Within DD-r2SCAN, a Hᵢ-Sn_Hf pair in monoclinic HfO₂ in P2₁/c (net spin 1 μB at charge 0 and 0 μB at charge -1, in a metastable form at charge 0) (remark: one charge is never the lowest (negative U); it has rearranged away from the named sites) is found to have a mass-weighted displacement ΔQ between the charge states (0/-1) of 3.62 amu^½ Å and a largest displacement of an atom between the charge states (0/-1) of 0.62 Å.
Within ωB97M-V//ωB97X-D3(BJ), gaseous W(CO)5(py) (name: pentacarbonyl(pyridine)tungsten) (remark: not checked against measurements; far from the other functionals) is found to have a vertical ionization energy of 7.07 eV and an adiabatic ionization energy of 6.86 eV.
Within PW6B95-D3(BJ)//ωB97X-D3(BJ), the gas-phase protolysis Pt(CH3)3Cp + N2H4 → Pt(NH2NH)(CH3)3 + CpH (remark: the same calculation in ωB97M-V missed its lab check on activation energies; the saddle lies below the separated products) is found to have an activation enthalpy at 298 K (from separated reactants, singlet path) of 94.2 kJ/mol.
A Ga atom (bonded to 4 O; 3.81 Å from the defect) at an O vacancy (charge +2; the missing O was bonded to 3 In and 1 Ga; nearest metals In at 2.2 Å, Ga at 2.2 Å, In at 2.3 Å, In at 2.5 Å and In at 3.3 Å) in amorphous indium-gallium oxide (3:1 In:Ga) was studied in r2SCAN meta-GGA (remark: such values missed their lab check; a learned potential made the glass; the structure isn't a minimum in HSE06), where its quadrupole coupling C_Q of ⁷¹Ga equals 13.3 MHz and its field-gradient asymmetry η equals 0.83.
The band of the bend of OH bonded to two Al (the highest in wavenumber of 4 such; one mode per cell) at the reacting site after the step O-H* + Si(nPr)Cl3 → O-Si(nPr)Cl2* + HCl on hydroxylated α-Al₂O₃(0001) with a bridging OH density of 15.3 nm⁻² (1.4 nm² cell) was studied in rev-vdW-DF2 (remark: such values missed their lab check in r2SCAN+rVV10; the product may have lower forms), where its harmonic wavenumber equals 1077 cm-1.
Within r2SCAN+rVV10, the reaction Al-O + H2 → Al-H + H-O of one molecule with one Al-O bond in LaAlO₃ in non-crystalline form (at one 1.78 Å bond picked as typical, with the attacked Al bonded to 4 O, and the leaving O to 2 Al and 1 La at angles of 114° and 122° to the bond) (remark: barely checked against measurements; a learned potential made the glass; other bonds change too; probably about 0.2 eV too low, to judge by coupled cluster on molecules; the search is unsure in glasses with a metal; includes the molecule's move from another atom, where it may react more easily) is found to have an activation barrier (from the molecule's lowest state beside the bond) of 2.01 eV.
A Ge_Zr center in antiferroelectric PbZrO₃ (with the pure elements as reservoirs) was studied in HSE06 hybrid DFT (remark: a hybrid suits this metal reservoir poorly; not checked against measurements), where its formation energy with Fermi level in mid gap equals 6.12 eV, its most stable charge with Fermi level in mid gap equals 0.00 e, its formation energy with Fermi level at valence band top (charge +4) equals 4.46 eV, its formation energy with Fermi level at valence band top (charge +3) equals 4.69 eV, its formation energy with Fermi level at valence band top (charge 0) equals 6.12 eV and its formation energy with Fermi level at valence band top (charge -2) equals 12.57 eV.
Within LAK on r2SCAN geometries, an In atom (bonded to 5 O at 2.07 to 2.29 Å) in a-InGaZnO (In:Ga:Zn = 3:1:1) (defect-free, quenched sample 8) (remark: such values missed their lab check, which had only other elements; a learned potential made the glass) is found to have a quadrupole coupling C_Q of ¹¹⁵In of -177 MHz.
Within rev-vdW-DF2, CH₂N* → HCN* + H* on the Sc/Si-terminated ScSi(010) surface (lattice constants c < a < b) (remark: not checked against measurements) is found to have a reaction energy (each species adsorbed separately) of 0.19 eV.
Within r2SCAN + T-matrix and Boltzmann transport, As on O's site in α-Ga2O3 in R-3c (charge +5, As relaxed off the site, like an interstitial beside a vacancy, no free-carrier scattering, 1e20 defects/cm³, averaged over directions) (remark: this method missed its lab check on dopants that give free carriers; rough, as a distortion around the defect is nearly unstable) is found to have a lattice thermal conductivity at 300 K (with only the defect's mass change) of 15.8 W/(m K).
Within rev-vdW-DF2//r2SCAN+rVV10, the reaction Zr* + F* + Hacac(g) → Zr(acac)* + HF(g) at a top Zr atom (originally bonded to 6 F; already out on the surface, 6.4 Å from its lattice site) on fluorinated monoclinic ZrO2(-111), with 18.0 F per nm² (in a rebuilt form of the surface, 1.33 nm² cell) (remark: not checked against measurements; includes a rearrangement of the surface; the surface has many rebuilt forms, and lower ones may exist; the surface is metastable, as it has a lower form) is found to have a reaction energy of the ligand's uptake of -0.74 eV.
Within DD-PBE0 on HSE06 geometries, a S_O center in wurtzite ZnO in P6₃mc (charge +1, spin 1/2, about C1 symmetry) (remark: this charge is never the stable one; not fully relaxed; probably depends on the cell's size; sensitive to the k-mesh) is found to have a net spin on all the O atoms of 0.61 electrons, a net spin on all the S atoms of 0.28 electrons and a net spin on all the Zn atoms of 0.12 electrons.